Formula, Space group, Method, Result, experimental value
Ge2S3, "R-3, #148", optB86b-vdW, density 3.28 g/cm^3; energy above the convex hull of competing phases 40 meV/atom, -
Ca2(SO4)S, "Pbcm, #57", DFT-r2SCAN, density 2.74 g/cm^3; energy above the convex hull of competing phases 137 meV/atom; atomisation energy per atom 4.95 eV per atom, -
Cu9Mg2InSn4Te16, "P-4, #81", r2SCAN+rVV10, density 5.80 g/cm^3; atomisation energy per atom 3.31 eV per atom; D(E_F) 0.065 per eV per atom, -
Cs2NdTbTe4, Pmma, DFT-r2SCAN, density 5.47 g/cm^3; energy above the convex hull of competing phases 2 meV/atom, -
Ca2Pd3O5, "Cccm, #66", DFT-r2SCAN, density 6.65 g/cm^3; energy above the convex hull of competing phases 54 meV/atom; atomisation energy per atom 4.74 eV per atom, -
bismuth oxide, "P4/nmm, #129", r2SCAN+D4, density 9.29 g/cm^3; energy above the convex hull of competing phases 114 meV/atom, "Bi2O3 (α (bismite), P21/c): density = 9.371 g/cm³ (X-ray)"
FeSi-type ruthenium monosilicide, -, DFT-r2SCAN, density 8.24 g/cm^3; energy above the convex hull of competing phases -77 meV/atom; atomisation energy per atom 6.14 eV per atom, density = 8.25 g/cm³ (FeSi type)
Zr16Al4C13S7, P3m1, DFT-r2SCAN, density 5.51 g/cm^3; energy above the convex hull of competing phases 57 meV/atom; atomisation energy per atom 6.80 eV per atom; D(E_F) 0.24 per eV per atom, -
Th4Co2Si5, "Cmmm, #65", DFT-r2SCAN, density 8.47 g/cm^3; atomisation energy per atom 5.84 eV per atom; D(E_F) 0.58 per eV per atom, -
Li2CaNi3O8, P4332, DFT-r2SCAN, density 4.22 g/cm^3; energy above the convex hull of competing phases 23 meV/atom; atomisation energy per atom 4.59 eV per atom, -
LiFe7Co16Sn7P, I4mm, DFT-r2SCAN, density 8.90 g/cm^3; energy above the convex hull of competing phases 86 meV/atom; atomisation energy per atom 4.33 eV per atom; D(E_F) 0.13 per eV per atom, -
Hf2GeSb, "P63/mmc, #194", DFT-r2SCAN, density 10.41 g/cm^3; energy above the convex hull of competing phases -28 meV/atom; atomisation energy per atom 5.49 eV per atom; D(E_F) 0.52 per eV per atom, -
Mg2Ru3Al2, "I4/mmm, #139", DFT-r2SCAN, density 6.43 g/cm^3; energy above the convex hull of competing phases 88 meV/atom; atomisation energy per atom 4.58 eV per atom; D(E_F) 0.75 per eV per atom, -
Zr5Cd2B8Bi, P3m1, DFT-r2SCAN, density 7.33 g/cm^3; atomisation energy per atom 5.95 eV per atom; D(E_F) 0.251 per eV per atom, -
Hg3WO5, "P3, #143", DFT-r2SCAN, density 9.41 g/cm^3; atomisation energy per atom 3.79 eV per atom, -
Sr29La2O32, "Cmmm, #65", DFT-r2SCAN, density 5.03 g/cm^3; atomisation energy per atom 5.41 eV per atom, -
Ir2AgP2Cl, "I4/mmm, #139", DFT-PBEsol, density 8.65 g/cm^3; energy above the convex hull of competing phases 112 meV/atom; D(E_F) 0.31 per eV per atom, -
ZrWTeO8, "P2, #3", DFT-r2SCAN, density 6.37 g/cm^3; energy above the convex hull of competing phases 131 meV/atom; atomisation energy per atom 5.60 eV per atom, -
Ti4SiB6, "Cmmm, #65", DFT-r2SCAN, density 4.51 g/cm^3; energy above the convex hull of competing phases 121 meV/atom; atomisation energy per atom 6.44 eV per atom; D(E_F) 0.34 per eV per atom, -
thorium diselenide, "P-3m1, #164", r2SCAN+rVV10, density 6.49 g/cm^3; energy above the convex hull of competing phases 140 meV/atom; atomisation energy per atom 5.81 eV per atom, "ThSe2 (orthorhombic, Pnma): density = 8.5 g/cm³ (298 K)"
LiCa7Te8F48, R3m, r2SCAN0, density 3.15 g/cm^3; energy above the convex hull of competing phases 121 meV/atom, -
Cu2MgSiSe3S, "Cm, #8", DFT-r2SCAN, density 4.43 g/cm^3; energy above the convex hull of competing phases 20 meV/atom; atomisation energy per atom 3.78 eV per atom, -
HfZr6Se8, "Fm-3m, #225", DFT-r2SCAN, density 7.04 g/cm^3; atomisation energy per atom 5.35 eV per atom; D(E_F) 0.782 per eV per atom, -
Co4NiGe, C2/m, DFT-r2SCAN, density 8.94 g/cm^3; atomisation energy per atom 4.58 eV per atom; D(E_F) 0.597 per eV per atom, -